Simulation summary

According to HSEsol, In substituting for Ga in GaAl2Sb3 (P2) (1 in 4) has a theoretical widest gap in the density of states around E_F of 1.180 eV and a theoretical ε(lowest unoccupied) − ε(highest occupied) of 1.180 eV.

According to r2SCAN, a free-standing 2D crystal of NiTeS (P3m1) (2 layers) has a theoretical energy gap of 0.00 eV.

At the HSE06 level, Zn2C2P3N (Cc) shows a mean atomic volume of 21.1 Å^3/atom.

According to r2SCAN, a N substitutional on O (site 2 of 2) in CaTi4O8 (R-3m) (3.12% N) has an a of 5.903 angstrom, a lattice parameter c of 16.84 angstrom, an avg. dopant–NN distance (3 neighbors) of 1.939 angstrom and a ΔV_atom/V_atom of 0.321 %.

At the HISS level, a Bi substitutional on Si (site 1 of 2) in y-Y2Si2O7 (1 in 8) shows a theoretical widest gap in the density of states around E_F of 3.591 eV, a theoretical ε(lowest unoccupied) − ε(highest occupied) of 2.419 eV, a total magnetization of the cell of 1 Bohr magnetons and a largest local magnetic moment (spin contribution) of 0.241 Bohr magnetons.

At the HSE03+SOC level, a (001)-oriented film of TiZnBi (about 14 Å thick ({001} on the underlying tetragonal axes), with Sb for the outermost Bi) shows a theoretical energy gap of 0.00 eV.

According to LAK, the neutral O interstitial in Fr2Na3Br5 (C2/m) (30-atom cell) (remark: doubtful: differences from other cells or methods may come from unequal k-meshes, smearings or other settings) has a largest local magnetic moment (spin contribution) of 1.294 Bohr magnetons.

According to PET-OMAD-S (machine-learned potential), a neutral Zn vacancy (site 1 of 3) in SrAg6Zn6 (C2/m) (26-atom cell, from the pure elements) has an E_form of 0.98 eV.

At the LDA level, GaAl4N5(100) (I-4) (7.0 Å film) shows an E_vac − E_VBM of 5.91 eV.

According to SCAN+rVV10, the (010) surface of V2TaNbO8 (Immm) (9.8 Å film) has a work function φ of 4.67 eV.

According to PBEsol, a Fe substitutional on Pt (next to 8 Co, 2 Nb and 2 Ti) in Ti2NbCo6Pt3 (Pm) (1 in 6) (remark: doubtful: the cells may be in different spin or electronic states, so their differences needn't come from the stated change) has a substitutional energy of 1.17 eV.

At the PET-MAD-S 1.6 (machine-learned potential) level, the (110) surface of RbBi2Br7 (P-1) (12.7 Å film) shows a surface energy of 0.20 J m-2.

According to PET-OMat-S (machine-learned potential), a Cl substitutional on S (site 2 of 4) in NbWV2S8 (Imm2) (1 in 16) (remark: doubtful: it includes the strain energy of another functional's geometry) has a substitutional energy of -0.73 eV.

At the PBEsol level, SrB6 (Pm-3m) shows a heat of formation of -0.44 eV atom⁻¹. Measurements on it find a formation enthalpy of -50.4 kcal/mol (298 K).

According to PET-OMat-S (machine-learned potential), Sr2Ga3(100) (Fdd2) (15.6 Å film) has a surface energy of 0.53 J m-2.

According to PBEsol, a (110) film of Co4Cu (about 12 Å thick ({210} on the underlying cubic axes), with Ni for the outermost Co) has a work function φ of 4.51 eV.

According to HSE06+D3, Pb2TiRuO6 (Pm) (remark: doubtful: the cell and its end members may not have kept one structure) has a mixing energy relative to PbRuO3 and PbTiO3 in the P21/m structure of 32.22 meV per atom.

At the SevenNet-l3i5 (machine-learned potential) level, neutral antisite As on the Sb sublattice (next to 1 Al and 3 Ga) in Ga5Al2As3Sb4 (Imm2) (28-atom cell, from the pure elements) shows an E_form of -0.42 eV.

At the HSE06 level, a neutral Ti vacancy (site 3 of 3) in Ti3Pd4Al (Pmma) (32-atom cell, from the pure elements) (remark: doubtful: it includes the strain energy of another functional's geometry) shows an E_form of 1.17 eV.

At the MS0 level, a neutral Mg vacancy (next to 1 S and 3 Te) in Mg2STe (R3m) (64-atom cell) shows a total magnetization of the cell of 2 Bohr magnetons and a largest local magnetic moment (spin contribution) of 0.300 Bohr magnetons.

At the r2SCAN level, CoNiW2P4 (P-3m1) shows a mean atomic volume of 13.2 Å^3/atom.

According to vdW-DF-C09, a Bi substitutional on vanadium in VS2 (P63mc) (1 in 8) has a D(E) averaged from about 0.4 eV below to about 0.4 eV above E_F of 0.607 states/eV per atom, a spin polarization near the Fermi level of 18.58 %, a total magnetization of the cell of 3.864 Bohr magnetons and a largest local magnetic moment (spin contribution) of 0.991 Bohr magnetons.

According to HSE06, FeRh2Co(100) (I-4m2) (5.5 Å film) (remark: doubtful) has a work function φ of 4.46 eV.

At the PBEsol level, a Cu substitutional on Al in Ca4Al6O13 (I-43m) (1 in 12) shows a substitutional energy of 7.24 eV.